Computed values

r2SCAN+rVV10 gives Mg2Ga2Se4S(0001) surface (space group P-3m1) a surface energy of 0.13 J m-2.